Computed values

compound; symmetry; system; theory; result
wurtzite AlN; -; Ca–Ga defect pair (Ca(Al)–Ga(Al)), charge 0, spin 1/2, about C1 symmetry, nucleus: Al with 4 N at 1.86 to 1.93 Å, 1.93 Å from the atom with the most spin; DD-PBE0 on HSE06 geometries; "e²qQ/h of ²⁷Al 9.03 MHz; ∫(ρ↑ − ρ↓) dV over the atom's Voronoi cell -0.001 electrons"
alpha-Al2O3; R-3c; Hg on Al's site, charge 0, spin 1/2, about C1 symmetry, nucleus: Al with 6 O at 1.84 to 1.97 Å, 1.89 Å from the atom with the most spin; HSE; "e²qQ/h of ²⁷Al -3.01 MHz; asymmetry parameter η 0.43; ∫(ρ↑ − ρ↓) dV over the atom's Voronoi cell -0.003 electrons; l = 0 projected spin population in the atom's PAW sphere -0.001 electrons; site-projected net spin of p character (PAW sphere) -0.001 electrons; integrated d spin density inside the atomic PAW sphere -0.001 electrons"